Calculated properties

Task: estimate the RPBE ΔSCF on r2SCAN+rVV10 geometries result for a C atom (bonded to 3 H and Ga, and to Ru of the surface; one of 3 alike) of intact adsorbed GaMe3 on Ru(0001) (clean surface) (adsorbate coverage of 0.99 per nm²) (remark: its lab check passed, but had no case like this; at best metastable, as a reacted form is lower).
Answer: C 1s core-level binding energy relative to E$_F$ (calibrated against one experimental peak) 283.45 eV

Q: What does HSE06 ΔSCF on r2SCAN+rVV10 geometries give for a C atom (in C2H5; bonded to 2 H and C, and to In of the surface) of reacted ZnEt2 (split into C2H5Zn (on O) and C2H5 (on In)) on clean amorphous InGaZnO$_4$ (adsorbate coverage of 0.86 per nm²) (remark: its lab check passed, but had no case like this; one small patch, and a learned potential made the glass; other products may be lower)?
A: The C 1s core-electron binding energy (CEBE) from the adsorbate-free substrate's vacuum level on a scale anchored to one measured line is 289.90 eV.

Q: What does HSE06 ΔSCF on r2SCAN+rVV10 geometries give for a C atom (in a molecule with no bond to the surface; bonded to H and 2 O) of intact adsorbed HCOOH on α-cristobalite SiO$_2$(101) with OSiMe3 and OH coverages of 2.4 and 2.4 nm⁻² (adsorbate coverage of 0.61 per nm²) (remark: its lab check passed, but had no case like this; one of several forms of this termination; at best metastable, as a reacted form is lower; less sure, as electrons probably drifted into a level that the hole pulls down)?
A: The C 1s core-electron binding energy (CEBE) from the adsorbate-free substrate's vacuum level on a scale anchored to one measured line is 294.62 eV.

Task: estimate the r2SCAN ΔSCF on r2SCAN+rVV10 geometries result for a C atom (in C2H5O; bonded to 3 H and C) of reacted EtOH (split into C2H5O (on Zn) and H (on O)) on hydroxylated w-ZnO(0001) with a bridging OH coverage of 5.6 nm⁻² (adsorbate coverage of 0.92 per nm²) (remark: the slab has an unscreened polarization field; the slab's own field lowers the top's lines by roughly 0.2 eV against the substrate's; other products may be lower).
Answer: C 1s core-electron binding energy (CEBE) from the adsorbate-free substrate's vacuum level on a scale anchored to one measured line 288.25 eV

Q: What does RPBE ΔSCF on r2SCAN+rVV10 geometries give for a C atom (bonded to 2 H, N and C; one of 4 alike) of intact adsorbed Zr(NEtMe)4 on pristine CoSi$_2$(111) terminated by a complete Si–Co–Si triple layer (adsorbate coverage of 0.91 per nm²) (remark: its lab check passed, but had no case like this)?
A: The C 1s core-level binding energy relative to E$_F$ (calibrated against one experimental peak) is 285.65 eV.

Task: estimate the r2SCAN ΔSCF on r2SCAN+rVV10 geometries result for a C atom (in C9H10O2Ru; bonded to 2 H, C and Ru) of reacted RuCpEt(CO)2 (inserted into a surface Si-N bond) on a-Si$_3$N$_4$ with 4.3 NH$_2$/nm² and 4.3 NH/nm² (adsorbate coverage of 0.86 per nm²) (remark: its lab check passed, but had no case like this; one small patch, and a learned potential made the glass; the surface is metastable, as it has a lower form; other products may be lower).
Answer: C 1s core-electron binding energy (CEBE) from the adsorbate-free substrate's vacuum level on a scale anchored to one measured line 287.35 eV

Task: estimate the r2SCAN ΔSCF on r2SCAN+rVV10 geometries result for a C atom (bonded to H and 2 C; one of 5 alike) of intact adsorbed aniline on bare Ge(100), with buckled dimers (p(2×2)) (coverage 0.78 per nm²) (remark: less sure, as electrons probably drifted into a level that the hole pulls down).
Answer: C 1s core-electron binding energy (CEBE) from the adsorbate-free substrate's vacuum level on a scale anchored to one measured line 289.95 eV

Q: What does r2SCAN ΔSCF on r2SCAN+rVV10 geometries give for a C atom (in C5H7O2; bonded to H and 2 C) of reacted acetylacetone (enol) (split into C5H7O2 (on Hf) and H (on N)) on HfO$_2$(001) (monoclinic, aminated, 3.8 bridging NH$_2$ + 3.8 bridging OH per nm²) (adsorbate coverage of 0.95 per nm²) (remark: its lab check passed, but had no case like this; the surface is metastable, as it has a lower form; other products may be lower)?
A: The C 1s core-electron binding energy (CEBE) from the adsorbate-free substrate's vacuum level on a scale anchored to one measured line is 289.33 eV.